{"compound": "copper zinc germanium selenide (Cu2ZnGeSe4)", "space_group": "Pmn21", "method": "SOGGA11-X", "onset of strong absorption (10 per μm) [eV]": 3.382, "reflectance at 589 nm [%]": 20.41, "refractive index at 589 nm": 2.648, "extinction coefficient at 589 nm": 0.000, "refractive index at 193 nm": 3.116, "extinction coefficient at 193 nm": 1.330}
{"compound": "cubic potassium niobate", "system": "ε_[001] = +0.5%, uniaxial", "experiment": "unstrained KNbO3 (Amm2): refractive index 2.33 (at 633 nm)", "method": "HISS", "onset of strong absorption (10 per μm) [eV]": 4.416, "reflectance at 589 nm [%]": 14.66, "refractive index at 589 nm": 2.241, "extinction coefficient at 589 nm": 0.000, "refractive index at 193 nm": 2.350, "extinction coefficient at 193 nm": 1.333}
{"compound": "ZnGa2S2TeSe", "space_group": "P1", "system": "ε_[001] = +1.6%, uniaxial", "method": "SCAN+rVV10", "onset of strong absorption (10 per μm) [eV]": 2.687, "reflectance at 589 nm [%]": 26.17, "refractive index at 589 nm": 3.090, "extinction coefficient at 589 nm": 0.119, "refractive index at 193 nm": 2.105, "extinction coefficient at 193 nm": 2.138}
{"compound": "cubic double perovskite strontium aluminum tantalate", "system": "ε_[110] = -2%, uniaxial", "method": "TASK", "onset of strong absorption (10 per μm) [eV]": 5.461, "reflectance at 589 nm [%]": 10.47, "refractive index at 589 nm": 1.957, "extinction coefficient at 589 nm": 0.000, "refractive index at 193 nm": 2.148, "extinction coefficient at 193 nm": 1.447}
{"compound": "CuCNTe", "space_group": "P63mc", "method": "SCAN+rVV10", "onset of strong absorption (10 per μm) [eV]": 2.969, "reflectance at 589 nm [%]": 19.71, "refractive index at 589 nm": 2.572, "extinction coefficient at 589 nm": 0.230, "refractive index at 193 nm": 1.962, "extinction coefficient at 193 nm": 1.113}
{"compound": "InBiSb2S3Te3", "space_group": "Cm", "system": "Cm ordering, 100% unlike pairs", "method": "HSE06+D3(BJ)", "onset of strong absorption (10 per μm) [eV]": 1.441, "reflectance at 589 nm [%]": 48.85, "extinction coefficient at 589 nm": 1.955, "refractive index at 193 nm": 1.277, "extinction coefficient at 193 nm": 1.640}
{"compound": "brookite titanium dioxide", "experiment": "refractive index 2.583 (brookite, single crystal, lower of two listed indices)", "method": "TASK", "onset of strong absorption (10 per μm) [eV]": 3.788, "reflectance at 589 nm [%]": 18.63, "refractive index at 589 nm": 2.519, "extinction coefficient at 589 nm": 0.000, "refractive index at 193 nm": 1.882, "extinction coefficient at 193 nm": 1.083}
{"compound": "chalcopyrite-type CuPN2", "system": "+2.4% equibiaxial strain in (001)", "method": "DFT (LDA)", "onset of strong absorption (10 per μm) [eV]": 3.131, "reflectance at 589 nm [%]": 22.63, "refractive index at 589 nm": 2.814, "extinction coefficient at 589 nm": 0.015, "refractive index at 193 nm": 2.267, "extinction coefficient at 193 nm": 0.857}
{"compound": "ordered Mg0.5Zn0.5S0.25Se0.5Te0.25", "space_group": "Amm2", "method": "B1WC", "onset of strong absorption (10 per μm) [eV]": 3.812, "reflectance at 589 nm [%]": 17.80, "refractive index at 589 nm": 2.459, "extinction coefficient at 589 nm": 0.024, "refractive index at 193 nm": 2.568, "extinction coefficient at 193 nm": 1.960}
{"compound": "Ba2Y2O5", "space_group": "C2/m", "method": "DFT-HSE06", "onset of strong absorption (10 per μm) [eV]": 5.651, "reflectance at 589 nm [%]": 10.36, "refractive index at 589 nm": 1.949, "extinction coefficient at 589 nm": 0.000, "refractive index at 193 nm": 2.525, "extinction coefficient at 193 nm": 0.322}
{"compound": "ordered Sc0.125Al0.75Ga0.125N", "space_group": "P3m1", "system": "ε_[0001] = +2.4%, uniaxial", "method": "DFT-r2SCAN", "onset of strong absorption (10 per μm) [eV]": 4.242, "reflectance at 589 nm [%]": 14.64, "refractive index at 589 nm": 2.239, "extinction coefficient at 589 nm": 0.000, "refractive index at 193 nm": 2.688, "extinction coefficient at 193 nm": 0.741}
{"compound": "AuS2Cl", "space_group": "C2221", "system": "[100] axis strained by +1%, remaining dimensions unchanged", "method": "DD-r²SCANH", "onset of strong absorption (10 per μm) [eV]": 2.252, "reflectance at 589 nm [%]": 33.50, "refractive index at 589 nm": 3.744, "extinction coefficient at 589 nm": 0.120, "refractive index at 193 nm": 2.247, "extinction coefficient at 193 nm": 0.981}
{"compound": "FeO4", "space_group": "C2/c", "system": "at 1.5 GPa", "method": "ωB97X", "onset of strong absorption (10 per μm) [eV]": 6.657, "reflectance at 589 nm [%]": 14.51, "refractive index at 589 nm": 2.230, "extinction coefficient at 589 nm": 0.000, "refractive index at 193 nm": 3.241, "extinction coefficient at 193 nm": 0.001}
{"compound": "ordered MgSn0.5Si0.5As2", "space_group": "I-4", "system": "+2% equibiaxial strain in (100)", "method": "mTASK", "onset of strong absorption (10 per μm) [eV]": 2.708, "reflectance at 589 nm [%]": 24.93, "refractive index at 589 nm": 2.995, "extinction coefficient at 589 nm": 0.000, "refractive index at 193 nm": 2.050, "extinction coefficient at 193 nm": 2.106}
{"compound": "ordered Zn0.5Cd0.5S0.5Se0.25Te0.25", "space_group": "Aem2", "method": "DFT-HSE06", "onset of strong absorption (10 per μm) [eV]": 3.401, "reflectance at 589 nm [%]": 20.86, "refractive index at 589 nm": 2.673, "extinction coefficient at 589 nm": 0.135, "refractive index at 193 nm": 2.551, "extinction coefficient at 193 nm": 2.099}
{"compound": "AgGaO2", "space_group": "Pna21", "system": "+5.4% shear strain between [001] and [010]", "method": "DFT-r2SCAN", "onset of strong absorption (10 per μm) [eV]": 3.236, "reflectance at 589 nm [%]": 13.23, "refractive index at 589 nm": 2.104, "extinction coefficient at 589 nm": 0.251, "refractive index at 193 nm": 1.948, "extinction coefficient at 193 nm": 0.704}